{"compound": "KSmO2", "space_group": "R-3m, no. 166", "method": "r²SCAN", "remark": "4f moments left out", "total magnetic moment per atom [μB per atom]": 0.0}
{"compound": "Li3Cu2P2", "space_group": "P-4m2, no. 115", "system": "wavelength: 633, thickness: 10", "method": "PBEsol, from the optical spectrum", "Drude plasma energy ħω_p [eV]": 4.67}
{"compound": "β-NaGaO2", "method": "r²SCAN", "hole effective mass in the heaviest direction [mₑ]": 7.83, "splitting between the top two valence bands at the VBM [eV]": 0.05, "minimum energy separation to the next conduction band for states near the CBM [eV]": 3.38, "closest approach in energy of the top valence band to the next lower band around the VBM [eV]": 0.00}
{"compound": "TaRuSb", "space_group": "F-43m", "system": "temperature: 300", "method": "Boltzmann equation in PET-OMat, on a structure that the potential relaxed and DFT didn't", "proportion of lattice thermal conductivity due to interband phonon tunnelling at 300 K (Boltzmann transport, machine-learned interatomic potential) [%]": 0.0, "four-phonon scattering fraction for heat-carrying phonons at 300 K (BTE, MLIP) [%]": 3, "mean free path above which phonons carry half of the heat at 300 K (Boltzmann transport, machine-learned potential) [nm]": 45.1}